| Formula | Space group | Case | Functional | Remark | Result |
|---|---|---|---|---|---|
| the gas-phase dissociative electron attachment e⁻ + SnCl3(hfac) → SnCl3 + hfac⁻ | - | hfac: hexafluoroacetylacetonato | B2GP-PLYP-D3(BJ)//ωB97X-D3(BJ) | not checked against measurements | reaction threshold energy from thermochemistry at 0 K -0.96 eV |
| bare (110)-oriented GaAs substrate | - | etch step ClF3(g) → ClF (on 1 As) + 2 F (each on 1 Ga) (ClF3 breaking its Cl-F bond), 1.35 nm² surface cell | rev-vdW-DF2//r2SCAN+rVV10 | not checked against measurements; a lower product lies off this path | E_rxn (product minus isolated reactants) -4.00 eV |
| cubic BN (F-43m) with S on 3.12% of the N sites (2.7×10²¹ cm⁻³) | - | periodic array of neutral dopants, at the undoped r2SCAN lattice, no spin-orbit coupling | r2SCAN | the same calculation in HSE06 missed its lab check | optical effective mass of the undoped host in the rigid-band approximation at the same electron concentration 0.442 m_e; unscreened plasma frequency ħω_p (rigid-band model of the undoped host, same electron density) 2.88 eV |
| reactant complex for gas-phase oxidative addition of CH3OH to Ru(CH2CHCHCH2)(CO)2 to give RuH(CH2CHCHCH2)(CH3O)(CO)2 | - | multiplicity = 1 | ωB97M-V//ωB97X-D3(BJ) | not checked against measurements | enthalpy at 298 K with respect to the infinitely separated reactants -67.3 kJ/mol |
| gas-phase dissociative electron attachment e⁻ + Te(NH2)(NEt2) → Te(NEt2) + NH2⁻ | - | - | CCSD(T)//ωB97X-D3(BJ) | not checked against measurements | reaction threshold energy from thermochemistry at 0 K 1.48 eV |
| t-Hf0.5Zr0.5O2 (100) slab in vacuum (P42/nmc, 8 cation layers) | - | Miller indices referred to a 3.6 × 3.6 × 5.2 Å cell, alternating Hf and Zr planes, 1×2 supercell, clean surfaces | r2SCAN+rVV10 | not checked against measurements; it may have no barrier to the lower form; only metastable | cation layer 7–8 spacing (numbering from the higher-E_vac side) 1.367 Å |
| initially clean α-MoO3(010) after 1:2 replacement of oxygen by chlorine (3.1 O nm⁻² replaced) | - | reaction O(surface) + 2 HCl(g) → 2 Cl(surface) + H2O(g), 1.29 nm² surface cell | HSE06//r2SCAN+rVV10 | not checked against measurements; a rebuilt layer, which a real surface needn't reach; the slab may be too thin | mean ΔE_rxn from zero up to this coverage 0.03 eV; average reaction energy from 1.5 per nm² to this coverage -0.60 eV |
| amorphous Ga2O3 (a-Ga2O3) | - | O atom (bonded to 3 Ga; 2.85 Å from the defect) at interstitial H (charge -1; as a hydroxyl; nearest metals Ga at 2.5 Å, Ga at 2.6 Å, Ga at 2.9 Å, Ga at 3.2 Å and Ga at 3.2 Å) | LAK on r2SCAN geometries | such values missed their lab check; a learned potential made the glass; it may ionize in a larger cell; metals trap two of the electrons | ¹⁷O quadrupolar coupling constant C_Q 4.52 MHz |
| F- and NH-containing amorphous Si3N4 after atomic rearrangement | - | one impact of a neutral 25 eV H atom, normal incidence, aimed 0.1 Å from the highest Si atom, on a line passing 0.69 Å from an F 0.6 Å above the top and 0.10 Å from an Si 0.8 Å below the top, slab at 0 K, at the moment of greatest force on the projectile | r2SCAN+rVV10 on r2SCAN geometries | not checked against measurements; one trajectory, not a mean; a learned potential made the glass | potential energy referenced to the undisturbed surface and a distant projectile 19.49 eV |
| amorphous ternary oxide containing gallium and zinc in a mole ratio of 5 to 1 | - | Ga atom (bonded to 4 O at 1.79 to 1.91 Å), sample 3, generated by quenching, no defect introduced | r2SCAN | such values missed their lab check; a learned potential made the glass | ⁷¹Ga quadrupole coupling constant (C_Q) -23.6 MHz; η_Q 0.68 |
| amorphous In-Ga oxide (In:Ga = 1:2) | - | Ga atom (bonded to 4 O at 1.83 to 1.91 Å) (the lower in coupling of 2 such), defect-free, quenched sample 3 | HSE06 on r2SCAN geometries | such values missed their lab check; a learned potential made the glass | ⁷¹Ga quadrupole coupling constant (C_Q) 18.7 MHz |
| reaction HfCp2NCl* → HfCp2N* + Cl* on Hf/N-terminated HfN(100) | - | - | rev-vdW-DF2 | this method missed its lab check | intrinsic activation energy of the surface step, from the adsorbed reactant 0.92 eV |
| amorphous ternary oxide containing indium and gallium in a mole ratio of 1 to 1 | - | O atom (neighbours Ga at 1.99 Å (which has 5 O), In at 2.15 Å (5 O), In at 2.18 Å (6 O), In at 2.45 Å (5 O); 2.8 Å from the defect) at an O vacancy (charge +2; the missing O was bonded to 3 In; nearest metals In at 2.7 Å, In at 2.7 Å, Ga at 2.8 Å, In at 2.9 Å and In at 3.2 Å) | LAK on r2SCAN geometries | such values missed their lab check; a learned potential made the glass | ¹⁷O quadrupolar coupling constant C_Q 3.66 MHz; η_Q 0.66 |
| a-InGaZnO4 (low density, 4.75 g/cc) | - | In atom (bonded to 4 O and 1 H; to 5 O without the defect; 1.89 Å from the defect) at two interstitial H from a split H2 (charge 0; as one H on metal and a hydroxyl; the metals nearest to either H are Zn at 1.9 Å, In at 1.9 Å, Ga at 2.4 Å, In at 2.5 Å and Zn at 3.2 Å) | r2SCAN | such values missed their lab check, which had only other elements; a learned potential made the glass | ¹¹⁵In C_Q 49 MHz; η_Q 0.60 |
| Ni growth on the Ni(111) surface by thermal ALD with Ni(acac)2/HI/H2 cycles | - | doses: 10 Pa for 2 s then 100 Pa for 10 s then 100 Pa for 10 s, with 5 s purges, acac: acetylacetonate | a mean-field microkinetic model on optB88-vdW//rev-vdW-DF2 (worse than guessing on published processes) | this model missed its lab check; the model has no sink for the precursor's carbon, so any that stays limits growth; no sign that the precursor is stable | T_max of the ALD window (temperature scan from 50 to 400 °C) 300 °C |
| orthorhombic TiSi2 | Fddd | Sc_Ti center, element-rich limits at μ_i = μ_i(pure element) or where a vacancy formation energy reaches zero, other compounds neglected | RPBE on r2SCAN geometries | not checked against measurements | solution energy of Sc under Ti-rich conditions, relative to bulk Sc 0.80 eV; solution energy of Sc under Si-rich conditions, relative to bulk Sc -0.75 eV |
| baddeleyite-type HfO2 | - | Cu_i-Lu_Hf complex, charge -1, spin 1/2, about C1 symmetry, nucleus: Hf with 7 O at 2.08 to 2.30 Å and 1 Cu at 2.59 Å, 2.59 Å from the atom with the most spin | DD-PBE0 on HSE06 geometries | hardly checked against measurements for such a metal; this charge is never the stable one; the orbital term is left out, and may be large; the isotropic part lacks core polarization | isotropic component of the ¹⁷⁷Hf hyperfine tensor 32.3 MHz; dipolar ¹⁷⁷Hf hyperfine coupling constant T (A∥ = a_iso + 2T) 8.64 MHz |
| bare ruthenium (0001) substrate | - | band of the up-and-down vibration of H bonded to three Ru (one mode per cell) at the reacting site after the step Pt(MeCp)Me3 → C9H15Pt* + H* (Pt(MeCp)Me3 dissociates at a C-H bond of the ring's methyl), cell area 1.0 nm² | rev-vdW-DF2 | not checked against measurements; the product may have lower forms | IR band intensity per simulation cell (electric field along the surface normal) 0.1 km/mol |
| cleavage of Ge-O in Ge(OH)F2-OSiH3 by aqueous H2O2, keeping the H2O2 O-O bond, cluster model of the SiGe oxide | - | 3 additional explicit water molecules, 1 M etchant, associative mechanism | ωB97M-V/SMD//B3LYP-D4 | this method missed its lab check | Gibbs free energy of the fourth intermediate (adduct) relative to the separated reactants at 25 °C 14.9 kJ/mol; relative free energy ΔG of the Ge–O bond-breaking transition state TS5 at 25 °C (separated reactants taken as zero) 32.2 kJ/mol; G(product complex) − G(separated reactants) at 25 °C 21.8 kJ/mol |
| tetragonal ordered AlSb0.5As0.5 | P-4m2 | Re_Al center, atomically ordered alloy | r2SCAN+rVV10 with HSE06 band edges | spin-orbit coupling matters here, and is left out; less sure for a partly filled d or f shell; a charge may not be stable | transition level ε(2+/1+) measured from the VBM 0.14 eV; transition level ε(2+/1+) measured down from the CBM 1.20 eV |
| the reaction CH3C(O)2CHC(CH3)O* → acac* + O* on Pt(111) | - | acac: acetylacetonate | harmonic transition-state theory on RPBE//rev-vdW-DF2 | - | log10 of the forward rate constant in s⁻¹ at 200 °C 5.4; log10 of the forward rate constant in s⁻¹ at 300 °C 6.8; log10 of the forward rate constant in s⁻¹ at 400 °C 7.8; log10(k_rev/s⁻¹) at 300 °C, per site at unit coverages 5.7 |
| amorphous ternary oxide containing indium and zinc in a mole ratio of 1 to 5 | - | Zn atom (neighbours O at 1.89, 1.91 and 1.94 Å; nearest metal Zn at 2.71 Å; 1.85 Å from the defect) at an O vacancy (charge +2; the missing O was bonded to 4 Zn; nearest metals Zn at 1.9 Å, Zn at 1.9 Å, Zn at 2.1 Å, Zn at 2.3 Å and Zn at 3.4 Å) | HSE06 on r2SCAN geometries | such values missed their lab check; a learned potential made the glass; includes a lasting rearrangement of the glass | C_Q(⁶⁷Zn) 50.8 MHz; η_Q 0.38 |
| Si0.5Ge0.5(100)-2×1 with one H saturating the dangling bond of each dimer atom | - | etch step (*Si)Ge(OH)3 + H2O(g) + H2O(g) → *SiH + Ge(OH)4(g) + H2O(g) (H2O breaking the last Ge-Si back bond, with a second H2O as the proton's relay; once the site has reacted with 2 H2O), reaction site: Ge, initial bonds to O: 1.78, 1.79 and 1.80 Å, to Si: 2.40 Å, bond broken: 2.40 Å, cell area: 1.22 nm² | HSE06-D3(BJ)//r2SCAN+rVV10 | r2SCAN+rVV10 missed its lab check on barriers; may include the relief of strain in an etched pit; one random arrangement of the alloy; the relay never takes the proton | reverse barrier from the adsorbed products 1.89 eV |
| gas-phase dissociative electron attachment e⁻ + V(NtBu)I3 → V(NtBu)I2 + I⁻ | - | - | ωB97M-V//ωB97X-D3(BJ) | not checked against measurements; far from the other functionals; the double hybrid and the other functionals disagree | reaction threshold energy from thermochemistry at 0 K -1.10 eV |
| amorphous Al2O3 on amorphous SiO2 | - | O vacancy (charge +2; 5.2 Å into the amorphous Al2O3 from the interface; nearest its centre are O at 1.8 Å, Al at 2.0 Å and O at 2.1 Å) in a stack | PBEsol on HSE06 geometries | atoms' shifts narrowly missed their lab check; one small model of the interface; includes a wider rearrangement of the stack | defect-induced initial-state Al 2p CLS of a single atom at 3.1 Å from the centre of the defect 0.19 eV; defect-induced initial-state O 1s CLS of a single atom at 3.2 Å from the centre of the defect 0.62 eV; defect-induced initial-state Al 2p CLS of a single atom at 3.2 Å from the centre of the defect 1.15 eV; defect-induced initial-state O 1s CLS of a single atom at 3.3 Å from the centre of the defect 0.27 eV |
| non-crystalline Zn2SiO4 | - | reaction Si-O + NH3 → Si-NH2 + H-O of one molecule with one Si-O bond, single site picked for low TS energy, d(Si–O) = 1.63 Å, attacked Si coordination 4 O, leaving O coordination 1 Si + 2 Zn, angles to the bond at that O = 112°, 141° | r2SCAN+rVV10 | this method missed its lab check on reaction energies; a learned potential made the glass; other bonds change too; the search is unsure in glasses with a metal; the attacked bond doesn't fully break; includes a lasting rearrangement of the glass | Gibbs energy of reaction Δ_rG (25 °C, all partial pressures 1 bar) 0.81 eV; Gibbs energy of reaction Δ_rG (400 °C, all partial pressures 1 bar) 1.46 eV; Gibbs energy of reaction Δ_rG (900 °C, all partial pressures 1 bar) 2.29 eV |
| W substituting for Ga near the a-HfO2/a-InGa3Zn2O8 interface | - | 0.9 Å into the amorphous InGa3Zn2O8 from interface 2, at a site bonded to 4 O, Fermi level at the VBM of amorphous InGa3Zn2O8, against bcc W and α-Ga | HISS | one site in one model; includes a wider rearrangement of the stack; a hybrid's energy for a metal is a doubtful reference; not checked against measurements | ΔE_f, charge state +2 -5.51 eV |
| TiN(100) surface without adsorbates | - | one impact of a neutral 50 eV Ar atom, incident at 75° from the normal, on a line that passes 1.63 Å from N at the top and 1.45 Å from Ti 0.2 Å below the top, slab at 0 K, at the moment of the greatest force on the projectile | r2SCAN+rVV10 on r2SCAN geometries | not checked against measurements; one trajectory, not a mean | potential energy referenced to the undisturbed surface and a distant projectile 3.40 eV |
| hexagonal Ti2AlC | P63/mmc | Mn+1AXn (MAX) phase, pulled along [0001], remaining stress components fully relaxed | PBEsol | not checked against measurements | critical engineering strain ε_c at peak tensile stress 22.5 % |
| amorphous ternary oxide containing gallium and zinc in a mole ratio of 2 to 1 | - | O atom (bonded to 2 Ga and 1 Zn; 3.94 Å from the defect) at interstitial H (charge -1; as H on metal; nearest metals Ga at 1.6 Å, Ga at 3.3 Å, Ga at 3.4 Å, Ga at 3.5 Å and Ga at 3.5 Å) | LAK on r2SCAN geometries | such values missed their lab check; a learned potential made the glass; usually not the lowest form at this charge | ¹⁷O quadrupolar coupling constant C_Q 5.35 MHz |
| the aqueous cleavage of the Sc-O bond of Sc(OH)2(H2O)-OSc(OH)2(H2O) (a cluster model of Sc2O3) by H2O2 (keeping its O-O bond) | - | 3 further explicit waters, etchant at 1 mol/L, a path on which the metal first binds the new group | ωB97M-V/SMD//B3LYP-D4 | this method missed its lab check; includes the metal's uptake of water; the metal may hold too few waters; forms with a further bridge, which can be much lower, were left out | E_elec(RC) rel. to isolated reactants -159.8 kJ/mol; electronic energy change from the separated reactants to the first transition state (forming the Sc-O bond) -147.8 kJ/mol; first-intermediate electronic energy (after the metal binds a new group other than water, before bond cleavage) referenced to the reactants at infinite separation -149.2 kJ/mol; relative electronic energy of TS2 (H transfer, separated reactants as zero) -148.1 kJ/mol; electronic energy, with respect to the isolated reactants, of the second intermediate with the bond unbroken and a new group other than H2O bound to the metal centre -170.3 kJ/mol; ΔE_el of the Sc–O bond-breaking transition state TS3 vs. separated reactants -130.4 kJ/mol |
| amorphous ternary oxide containing gallium and zinc in a mole ratio of 1 to 2 | - | O atom (bonded to 2 Ga and 1 Zn at 1.86 to 1.94 Å), sample 6, generated by quenching, no defect introduced | HSE06 on r2SCAN geometries | such values missed their lab check; a learned potential made the glass | ¹⁷O quadrupolar coupling constant C_Q 5.10 MHz |